DFT results

compound, symmetry, method, vibrational free energy (50 K) [meV/atom], vibrational free energy (100 K) [meV/atom], vibrational free energy (200 K) [meV/atom], vibrational free energy (298 K) [meV/atom], vibrational free energy (600 K) [meV/atom], vibrational free energy (1000 K) [meV/atom]
La3YO6, R-3, r²SCAN, 50, 48, 36, 15, -88, -283
BaMg5Sb4, P-3m1, r2SCAN+rVV10, 27, 21, -2, -35, -183, -438
monoclinic Y15GdO24, "C2, #5", r²SCAN, 59, 58, 49, 32, -56, -231
C8H10BrNO, P-1, r2SCAN+rVV10, 219, 218, 212, 203, 156, 59
columbite-type Nb2CaO6, -, r²SCAN, 69, 68, 59, 43, -41, -207
B20 CoGe, P213, r²SCAN, 36, 34, 19, -7, -126, -344
monoclinic CuCaP2O7, "P2_1/c, #14", r²SCAN, 90, 89, 81, 67, -7, -157
trigonal GaInBaF6, "P3m1, #156", r²SCAN, 40, 36, 17, -11, -138, -365
Tb2CuGe4O12, P-1, r²SCAN, 71, 69, 59, 42, -45, -216
orthorhombic FeMnP, "Pnma, #62", r²SCAN, 50, 48, 38, 19, -79, -267
tetragonal Mg4TeSe2S, "P-4m2, #115", r2SCAN+rVV10, 36, 32, 14, -14, -143, -372
KH2PO4, Fdd2, r²SCAN, 135, 134, 125, 111, 42, -94
monoclinic Ni4GeSi3, "P2_1/m, #11", r²SCAN, 45, 43, 32, 11, -94, -292
monoclinic Er3NdS6, "P2_1/m, #11", r²SCAN, 34, 30, 13, -16, -145, -375
sodalite-type Al6Cd4O12Te, -, r²SCAN, 75, 72, 62, 44, -43, -213
monoclinic InVP2O8, "C2/m, #12", r2SCAN+U, 92, 91, 84, 72, 2, -141
hexagonal AlMnY3S7, "P6_3, #173", r²SCAN, 39, 37, 22, -3, -121, -337
weberite-type NbLa3O7, "Pnma, #62", r²SCAN, 55, 52, 40, 20, -82, -273
trigonal LaSiBO5, "P3_1, #144", r²SCAN, 96, 95, 88, 76, 7, -134
rhombohedral CoO, "R-3m, #166", r2SCAN+U, 55, 54, 45, 28, -64, -243
orthorhombic ZnK2Ge2O6, "C222_1, #20", r²SCAN, 62, 59, 45, 24, -79, -270
monoclinic UCl3·6H2O, "P2/c, #13", r2SCAN+rVV10, 189, 187, 177, 162, 88, -53
trigonal BiCaSbO6, "P-31c, #163", r²SCAN, 66, 64, 55, 38, -48, -219
monoclinic C4H5LiO6, "P2_1, #4", r2SCAN+rVV10, 184, 183, 177, 167, 116, 9
rhombohedral Al4NiYGe2, "R-3m, #166", r²SCAN, 41, 39, 25, 2, -110, -318
trigonal Ti6CO2, "P-31m, #162", r²SCAN, 59, 58, 49, 33, -56, -231
orthorhombic SnMnO4, "Cmmm, #65", r2SCAN+U, 76, 75, 68, 55, -18, -171
triclinic Na2S2O8, "P-1, #2", r²SCAN, 88, 86, 76, 58, -27, -191
trigonal CsNO3, "P3_1, #144", r²SCAN, 85, 80, 60, 33, -82, -286
tetragonal Rh2BaGe2, "I4/mmm, #139", r²SCAN, 28, 24, 3, -29, -170, -416
GdV(PO4)2, C2, r2SCAN+U, 90, 89, 81, 68, -5, -154
L10 ZnPd, -, r²SCAN, 27, 22, 2, -30, -172, -420